First-principles data

compound, space group, case, theory, remark, result
TiZrTaSe6, P3m1, "+1.5% biaxial strain in the (0001) plane, other dimensions held", DFT-LDA, -, DOS within ~0.2 eV of E_F 0.426 states/eV per atom; energy relative to the unstrained structure 4.520 meV/atom; mean biaxial stress (tension positive) 2.263 GPa
IrTi, No. 63, -, vdW-DF-C09, -, DOS within ~0.2 eV of E_F 0.864 states/eV per atom
Cu2HgSnSe2Te2, Fmm2, +0.5% uniaxial strain along [010], v2-sregTM, -, DOS within ~0.2 eV of E_F 0.091 states/eV per atom
AlCuBaSi₂, No. 119, -, MS-B86bl, -, DOS within ~0.2 eV of E_F 0.207 states/eV per atom
GaAg₃Ca₂, No. 8, -, r²SCAN, -, DOS within ~0.2 eV of E_F 0.520 states/eV per atom; intraband plasma frequency ω_p (isotropic average) 3.836 eV; orientationally averaged ρλ figure of merit 16.89 10⁻¹⁶ Ω m²
Ga₂Ir₂Gd, No. 139, +2% uniaxial strain along [001], HSE, -, DOS within ~0.2 eV of E_F 0.395 states/eV per atom; spin polarization near the Fermi level -9.27 %; largest local magnetic moment (spin contribution) 7.145 μ_B; energy relative to the unstrained structure 3.476 meV/atom; uniaxial normal stress (compression negative) 3.059 GPa
tetragonal GeP, No. 107, -, HISS, -, DOS within ~0.2 eV of E_F 0.163 states/eV per atom; Fermi velocity averaged over the Fermi surface 18.20 10⁵ m/s
W₂V₂CN₃, No. 25, -, r²SCAN, -, DOS within ~0.2 eV of E_F 0.286 states/eV per atom
InSn₃O, No. 221, +2% biaxial strain in the (001) plane, r²SCAN, -, DOS within ~0.2 eV of E_F 0.388 states/eV per atom; energy relative to the unstrained structure 5.858 meV/atom; mean biaxial stress (tension positive) 1.990 GPa
Al₂Pd, No. 189, -, rSCAN, -, DOS within ~0.2 eV of E_F 0.315 states/eV per atom
MoNb₂Hf, No. 71, -, AM05, -, DOS within ~0.2 eV of E_F 1.111 states/eV per atom; Fermi velocity averaged over the Fermi surface 4.180 10⁵ m/s
Ir2PtAl4, R-3m, -, r²SCAN, -, DOS within ~0.2 eV of E_F 0.239 states/eV per atom
Ti6BAs2, P-62m, -, r²SCAN, -, DOS within ~0.2 eV of E_F 0.371 states/eV per atom
ZnCu₄Sc, No. 216, -, HSE, -, DOS within ~0.2 eV of E_F 0.373 states/eV per atom; shear modulus (VRH average) 49.02 GPa; aggregate Young's modulus Y (VRH) 128.1 GPa; elastic tensor component C11 163.2 GPa; elastic tensor component C12 84.25 GPa; elastic tensor component C44 56.68 GPa
NiMnFe, No. 107, on the lattice of FePdNi, mBEEF, -, DOS within ~0.2 eV of E_F 0.361 states/eV per atom; Fermi velocity averaged over the Fermi surface 5.596 10⁵ m/s; spin polarization near the Fermi level -17.64 %; largest local magnetic moment (spin contribution) 3.682 μ_B
In₂AuPd₂, No. 156, -, WC, -, DOS within ~0.2 eV of E_F 0.394 states/eV per atom
Ge₃Si₂C, No. 119, -1% biaxial strain in the (001) plane, MVS, -, DOS within ~0.2 eV of E_F 0.015 states/eV per atom
ScAlNAs, R3m, -, r²SCAN, -, DOS within ~0.2 eV of E_F 0.065 states/eV per atom; elastic tensor component C11 116.4 GPa; elastic tensor component C12 88.52 GPa; elastic tensor component C13 65.18 GPa; elastic tensor component C33 212.9 GPa; elastic tensor component C44 -14.65 GPa
Ru, Fmm2, -, GGA-PBEsol, -, DOS within ~0.2 eV of E_F 0.769 states/eV per atom; Fermi velocity averaged over the Fermi surface 5.922 10⁵ m/s; total energy relative to the hexagonal close-packed (A3) phase 119.2 meV/atom
Co₄MgTe₂Se₃, No. 1, -, AM05, -, DOS within ~0.2 eV of E_F 0.851 states/eV per atom; spin polarization near the Fermi level 0.20 %; largest local magnetic moment (spin contribution) 0.481 μ_B
Ga₄LaSr, No. 119, on the lattice of SrLaSi4, rMS-RPBEl, -, DOS within ~0.2 eV of E_F 0.728 states/eV per atom
NiPdSi, No. 129, -, HSE, -, DOS within ~0.2 eV of E_F 0.108 states/eV per atom; shear modulus (VRH average) 77.19 GPa; aggregate Young's modulus Y (VRH) 205.5 GPa; elastic tensor component C11 251.9 GPa; elastic tensor component C12 187.2 GPa; elastic tensor component C13 149.8 GPa
Au₂CsF₃, No. 71, on the lattice of CsAg2F3, GGA-PBEsol, -, DOS within ~0.2 eV of E_F 0.319 states/eV per atom
CrWN2, Pmm2, -, GGA-PBEsol, -, DOS within ~0.2 eV of E_F 0.615 states/eV per atom; Fermi velocity averaged over the Fermi surface 3.412 10⁵ m/s
Ga₂AuPt₃Mg₄, No. 5, +1% biaxial strain in the (001) plane, r²SCAN, -, DOS within ~0.2 eV of E_F 0.298 states/eV per atom; energy relative to the unstrained structure 1.836 meV/atom; mean biaxial stress (tension positive) 1.634 GPa
CoTa₄Si, No. 97, "+1.6% uniaxial strain along [110], other dimensions held", GGA-PBEsol, -, DOS within ~0.2 eV of E_F 0.911 states/eV per atom; energy relative to the unstrained structure 4.809 meV/atom; uniaxial normal stress (compression negative) 6.020 GPa
PtCu₂Nb, No. 123, -, TM, -, DOS within ~0.2 eV of E_F 1.215 states/eV per atom; Fermi velocity averaged over the Fermi surface 2.969 10⁵ m/s
ordered ZrIn₀.₅Al₀.₅, No. 123, "+1% biaxial strain in the (100) plane, other dimensions held", TASK, -, DOS within ~0.2 eV of E_F 0.588 states/eV per atom; Fermi velocity averaged over the Fermi surface 4.541 10⁵ m/s
CuPt₅Zn₂, No. 139, on the lattice of Mg2Pt5Cu, GGA-PBEsol, doubtful, DOS within ~0.2 eV of E_F 0.612 states/eV per atom
CrHf₄, No. 87, -, GGA-PBEsol, -, DOS within ~0.2 eV of E_F 1.271 states/eV per atom; shear modulus (VRH average) 37.94 GPa; aggregate Young's modulus Y (VRH) 102.6 GPa; elastic tensor component C11 157.1 GPa; elastic tensor component C12 97.08 GPa; elastic tensor component C13 80.70 GPa
AgRhMg₄, No. 123, -, r²SCAN+SOC, -, DOS within ~0.2 eV of E_F 0.265 states/eV per atom
Ru₂W₃Ta₂, No. 166, -, DFT-LDA, -, DOS within ~0.2 eV of E_F 0.828 states/eV per atom